[DFT-r2SCAN] HfTi4N (space group #2), V_{Ti}× (13-fold site), 36-atom supercell: average outward relaxation of the first-neighbor shell around the defect = 0.073 angstrom, maximum atomic displacement in the host lattice = 0.116 angstrom
[DFT-HSE06] indium phosphide (InP), Ta_{In}, substitution level 1/16: calculated maximum gap around the Fermi energy = 0.870 eV, calculated gap between the highest occupied and lowest unoccupied levels = 0.629 eV, net spin magnetization integrated over the cell = 1.999 Bohr magnetons, largest local spin magnetic moment μ_spin = 1.126 Bohr magnetons [experimental value: undoped InP (sphalerite, F-43m): band gap = 1.35 eV (at Γ)]